First-principles data

Q: What does ωB97X-D3(BJ) give for gaseous RuH(SiHCl2)(C6H6)?
A: The magnitude of the dipole moment is 4.27 D.

Task: estimate the HSE06 on r²SCAN geometries result for an O atom (bonded to 3 In and 1 Zn; 2.72 Å from the defect) at interstitial H (charge +1; as a hydroxyl; nearest metals Zn at 2.3 Å, Zn at 2.4 Å, In at 2.4 Å, Zn at 2.4 Å and In at 2.8 Å) in amorphous In-Zn oxide (In:Zn = 1:2) (remark: such values missed their lab check; a learned potential made the glass).
Answer: ¹⁷O NMR quadrupolar coupling parameter C_Q -2.55 MHz

Q: What does RPBE//rev-vdW-DF2 give for the dissociation of adsorbed CHNH into adsorbed CH and NH on the Si-terminated Mo3Si(110) surface (remark: not checked against measurements)?
A: The ΔrE for separately adsorbed species is -0.28 eV.

Task: estimate the r²SCAN+rVV10 result for the B20 CoSi(001) / one sheet of graphene / B20 CoSi(001) junction (bottom to top, 4:15:4 surface-cell match, max strain 1.5%, close-packed rows of each layer rotated 7° then 7° from the layer below, zigzag rows for the sheet) (remark: an idealized interface; a lower structure may exist).
Answer: interlayer spacing (between the graphene and the upper CoSi) 3.60 Å, shortest C-Si distance (between the graphene and the upper CoSi) 3.26 Å and shortest C-Co distance (between the graphene and the upper CoSi) 3.27 Å

Task: estimate the RPBE ΔSCF on r²SCAN+rVV10 geometries result for a surface Ir atom (bonded to 9 Ir, and to Zn of the adsorbate; level with the adsorbate-free surface's top heavy atom; one of 3 alike) beside reacted ZnMe2 (split into CH3Zn (on Ir) and CH3 (on Ir)) on bare Ir(111) surface (adsorbed at an areal density of 0.98/nm²) (remark: its lab check passed, but had no case like this; other products may be lower).
Answer: iridium 4f7/2 electron binding energy below the Fermi level after calibration against a single experimental peak 60.30 eV and EB(Ir 4f7/2) − EB(substrate Ir 4f7/2) -0.51 eV

Q: What does r²SCAN with half a core hole give for an O atom (neighbours Ga at 1.91 Å (which has 4 O), In at 2.18 Å (5 O), In at 2.29 Å (6 O), In at 2.36 Å (6 O); 3.76 Å from the defect) at an O vacancy (charge +2; the missing O was bonded to 2 In and 2 Ga; nearest metals In at 2.2 Å, Ga at 2.4 Å, In at 2.5 Å, Ga at 2.6 Å and Ga at 3.4 Å) in amorphous indium-gallium oxide (3:1 In:Ga) (remark: such values missed their lab check; a learned potential made the glass; includes a lasting rearrangement of the glass)?
A: The shift in the O K-edge absorption threshold with respect to the same atom without the defect is 0.12 eV and the E_centroid(with defect) − E_centroid(without defect) for the same atom's O K-edge absorption is -0.28 eV.

Task: estimate the r2SCAN result for an O atom (bonded to 3 In and 1 Zn; 4.00 Å from the defect) at interstitial H (charge -1; as a hydroxyl; nearest metals In at 2.6 Å, In at 2.6 Å, Ga at 2.7 Å, Ga at 2.8 Å and In at 2.8 Å) in low-density a-InGaZnO4 model with ρ = 5.24 g·cm⁻³ (remark: such values missed their lab check; a learned potential made the glass; metals trap two of the electrons, and in HSE06 such forms are almost never as stable as charge +1).
Answer: ¹⁷O NMR quadrupolar coupling parameter C_Q -2.63 MHz and quadrupolar asymmetry parameter ηQ 0.76

Q: What does r²SCAN+rVV10 give for a (0001) slab in vacuum with 10 cation layers cleaved from bulk wurtzite AlN (space group P6_3mc) (2 by 2 cell, the positive face taking up 3 F⁻ and the negative face the same number of H⁺ for every 33 Å²) (remark: not checked against measurements)?
A: The effective coordination number (ECoN) of cation layer 7 from the positive polar face is 4.0, the effective coordination number (ECoN) of cation layer 8 from the positive polar face is 4.0, the effective coordination number (ECoN) of cation layer 9 from the positive polar face is 4.0 and the effective coordination number (ECoN) of cation layer 10 from the positive polar face is 3.9.

Task: estimate the HSE06 on r²SCAN geometries result for an O atom (bonded to 3 Ga; 2.74 Å from the defect) at interstitial H (charge +1; as a hydroxyl; nearest metals Ga at 2.3 Å, Ga at 2.6 Å, Ga at 2.6 Å, Ga at 2.7 Å and Ga at 2.9 Å) in amorphous indium-gallium oxide (1:5 In:Ga) (remark: such values missed their lab check; a learned potential made the glass).
Answer: ¹⁷O NMR quadrupolar coupling parameter C_Q 7.66 MHz

Q: What does ωB97M-V//ωB97X-D3(BJ) give for the gas-phase dissociation NbF5(NH3)⁻ → NbF4(NH3)⁻ (as loosely held pieces) + F (remark: not checked against measurements)?
A: The dissociation energy at 0 K is 5.93 eV.

Q: What does r²SCAN with a full core hole give for an O atom (neighbours In at 2.16 Å (which has 6 O), In at 2.19 Å (5 O), In at 2.21 Å (5 O), In at 2.41 Å (6 O); 1.77 Å from the defect) at an O vacancy (charge +2; the missing O was bonded to 3 In; nearest metals In at 1.7 Å, In at 2.3 Å, In at 2.4 Å, In at 3.1 Å and In at 3.3 Å) in amorphous InGaZnO_x (In/Ga/Zn molar ratio 10/1/1) (broadened by 1 eV, energy scale aligned to the experimental peak of ZnO) (remark: not checked against measurements; a learned potential made the glass; includes a lasting rearrangement of the glass)?
A: The cross section at the 1st of 2 maxima in the O K-edge NEXAFS spectrum is 1.25 Mb and the X-ray absorption cross-section σ at the 2nd of 2 O K-edge peaks is 0.69 Mb.

Q: What does rev-vdW-DF2 give for CH3N(CH3)CH2CHN(CH2)CH3 adsorbate on NiSi2(111), Si-terminated?
A: The shortest C-Si distance (adsorbate C, surface Si) is 1.96 angstrom, the carbon–nitrogen bond length in the adsorbate is 1.46 angstrom and the C–C bond distance in the adsorbate is 1.53 angstrom.

Task: estimate the ωB97M-V//ωB97X-D3(BJ) result for the gas-phase dissociation GeCl3(dmae)⁺ (rearranged) → GeCl3 + dmae⁺ (rearranged) (dmae: 2-dimethylaminoethoxo) (remark: not checked against measurements).
Answer: dissociation energy at 0 K 0.80 eV

Q: What does binary-encounter-Bethe (BEB) theory on Hartree-Fock orbitals with an ωB97M-V threshold give for gaseous SiMe3(OiPr) (name: isopropoxytrimethylsilane) (remark: not checked against measurements)?
A: The electron-impact TICS at 70 eV is 20.8 Å², the electron-impact TICS at 100 eV is 20.4 Å², the electron-impact TICS at 200 eV is 16.2 Å², the electron-impact TICS at 500 eV is 9.52 Å² and the electron-impact TICS at 1000 eV is 5.77 Å².

Task: estimate the RPBE//rev-vdW-DF2 result for the reaction Mo((CH3)3CN)2(N(CH3)2)2* → Mo(CH3C(CH2)(CH3)N)((CH3)3CN)(N(CH3)2)2* + H* on Mo(321).
Answer: activation barrier relative to the adsorbed reactant 0.60 eV and saddle-point energy with respect to the gaseous reactant -0.15 eV

Task: estimate the ωB97M-V//ωB97X-D3(BJ) result for the dissociation of gaseous Ru(CO)4(PH3) into Ru(CO)3(PH3) and CO (remark: not checked against measurements).
Answer: ΔE_diss(0 K) 1.32 eV